First-principles data

bare TiN(100), reaction C6H18NSi2* → CH3* + C5H15NSi2* at a full inhibitor layer of hexamethyldisilazane (bound by SiMe3(NHSiMe3) → Si2C6H18N* + ½ H2; 1.7 per nm²), 1.78 nm² cell | r2SCAN+rVV10 (remark: this method missed its lab check on layers' densities and losses; an unconfirmed saddle; the saddle may be that of another motion) | Ea 1.55 eV
Ru(0001) with O adatoms occupying 25% of the hcp hollow sites in a (2×2) array, reaction [C4H9S]* + MoO2Cl2 → Cl* + [C4H9S]MoO2Cl at a full inhibitor layer of butanethiol (bound by BuSH → C4H9S* + ½ H2; 5.7 per nm²), 1.76 nm² supercell, gas pressure 10 Pa | transition-state theory on r2SCAN+rVV10 (remark: not checked against measurements; from a constrained structure, not a true saddle; the top may be a constrained point on the way into the layer; with estimated vibrations) | log10 of the site-normalized net reaction rate in s⁻¹ at 250 °C, with competing channels neglected -15.2 | log10 of the site-normalized net reaction rate in s⁻¹ at 400 °C, with competing channels neglected -11.7 | log10 of the site-normalized net reaction rate in s⁻¹ at 550 °C, with competing channels neglected -9.5
clean W(110), reaction AlEt3 → AlEt2* + Et* (AlEt3 = triethylaluminium) at a full inhibitor layer of aniline (bound by aniline → C6H6N* + ½ H2; 2.7 per nm²), less one molecule per cell,, 1.48 nm² supercell, gas pressure 10 Pa | transition-state theory on r2SCAN+rVV10 (remark: not checked against measurements; with estimated vibrations) | Arrhenius activation energy of the reaction from the adsorbed state at 250 °C 0.42 eV | log10 of the pre-exponential factor for the reaction from the adsorbed state in s⁻¹ at 250 °C 13.0 | log10[k(250 °C)/s⁻¹] for the adsorbed precursor state reacting 9.0 | log10 of the back-reaction rate constant in s⁻¹ at 250 °C 7.0 | log10 of the forward turnover frequency in s⁻¹ at 250 °C, neglecting the reverse reaction 4.3
clean Cu(111), reaction Ru(PhEt)(Et-chd) → Ru(PhEt)* + Et-chd* (Ru(PhEt)(Et-chd) = (1-ethyl-1,4-cyclohexadiene)(ethylbenzene)ruthenium), 1.48 nm² supercell, gas pressure 10 Pa | transition-state theory on rev-vdW-DF2//r2SCAN+rVV10 (remark: this method missed its lab check on sticking probabilities; a higher saddle may lie on the way; its electronic state is in doubt; the path was followed in a higher electronic state; the saddle covers only part of the step; the saddle may be that of another motion) | Arrhenius activation energy of the reaction from the adsorbed state at 250 °C 1.12 eV | log10[k(250 °C)/s⁻¹] for the adsorbed precursor state reacting 3.7 | log10 of the back-reaction rate constant in s⁻¹ at 250 °C -2.1 | log10 of the forward turnover frequency in s⁻¹ at 250 °C, neglecting the reverse reaction -1.4
amorphous HfO2 with 6.7 OH per nm², carrying the product of O-H* + MoOF4 → O-MoOF3* + HF, reaction MoOF3* + H2 → MoHOF2* + HF, 1.19 nm² cell, gas at 10 Pa | transition-state theory on HSE06-D3(BJ)//r2SCAN+rVV10 (remark: not checked against measurements; an unconfirmed saddle; one patch of a glass that a learned potential made; the precursor's own reaction is doubtful; with estimated vibrations) | log10 of the site-normalized net reaction rate in s⁻¹ at 150 °C, with competing channels neglected -8.1 | log10 of the site-normalized net reaction rate in s⁻¹ at 250 °C, with competing channels neglected -5.8 | log10 of the site-normalized net reaction rate in s⁻¹ at 350 °C, with competing channels neglected -4.2 | log10 of the site-normalized net reaction rate in s⁻¹ at 450 °C, with competing channels neglected -3.1
α-cristobalite SiO2(101) with 4.9 Q³ silanols per nm², bis(ethylbenzene)molybdenum adsorbed, A = 1.63 nm² per cell | r2SCAN+rVV10 | adsorption-induced change in cell dipole moment, positive with the positive end outward 0.43 e Å | adsorption-energy ZPE correction 0.05 eV | harmonic entropy change of adsorption, ΔS_ads(250 °C, 1 bar) -192 J/(mol K)
(0001) surface of β-Si3N4 bearing 6.0 Si-H bonds and 6.0 NH groups per square nanometer, bis(cyclopentadienyl)ruthenium adsorbed, 1.50 nm² supercell, gas pressure 10 Pa | transition-state theory on rev-vdW-DF2//r2SCAN+rVV10 (remark: not checked against measurements) | log10(equilibrium coverage) of the molecularly adsorbed species at 250 °C, as a fraction of sites and with reactions neglected -8.3